DFT results

a substrate-free ZrO2 film 6 cation layers thick, cut parallel to the (100) plane of the non-polar Pbcn crystal (indexed on a 5.0 × 5.6 × 5.2 Å cell, with 1 × (O replaced by 2 F) on each face per 29 Å² cell) was studied in r2SCAN on r2SCAN+rVV10 geometries (remark: not checked against measurements; the Pbcn crystal isn't quite a minimum), where its surface energy (mean of both faces, relative to the crystal and free HF and H2O at 0 K) equals 0.4 J/m², its energy relative to the bulk monoclinic (P21/c) phase and free HF and H2O at 0 K equals 235.8 meV per cation and its magnitude of the difference between its faces' vacuum levels equals 0.02 eV. Within HSE06 on r2SCAN+rVV10 geometries, a free-standing (001) slab of polar orthorhombic (Pca21) HfO2 with 6 cation layers (polar axis c, 1×2 cell, with 1 × (O²⁻ added on the positive face and O²⁻ taken off on the negative face) per 52 Å² cell) (remark: not checked against measurements; it may have no barrier to the lower form; only metastable) is found to have a surface energy (mean of both faces) of 1.9 J/m², an energy relative to the bulk monoclinic (P21/c) phase of 581.8 meV per cation and a vacuum level at the polarization's positive face minus that at its negative face of -0.49 eV. an unsupported (110) nanosheet comprising 8 cationic layers of m-Hf0.5Zr0.5O2 (P21/c) (Hf and Zr in alternate planes, with 1 NH3 taken up on each face per 38 Å² cell) was studied in r2SCAN on r2SCAN+rVV10 geometries (remark: not checked against measurements), where its surface energy (mean of both faces, relative to the crystal and free NH3 at 0 K) equals 1.0 J/m², its energy relative to the bulk monoclinic (P21/c) phase and free NH3 at 0 K equals 291.6 meV per cation, its energy of the crystal that it was cut from relative to the bulk monoclinic (P21/c) phase equals 0.3 meV per cation and its energy change from the bare film (per NH3 taken up, negative if favorable) equals -1.426 eV. a free-standing (111) film of 5 cation layers cut from cubic (fluorite, Fm-3m) CeO2 (in-plane lattice relaxed, with areas as cut, bare) was studied in one-shot HSE06 on r2SCAN+rVV10 orbitals and geometries (remark: not checked against measurements), where its surface energy (mean of both faces) equals 0.7 J/m² and its energy relative to the bulk cubic (fluorite, Fm-3m) phase equals 219.2 meV per cation.